ZnPtF6 in P-31c, No. 163 / DFT-HSE06 (remark: doubtful) / hole effective mass mh* harmonically averaged over directions: 5.253 mₑ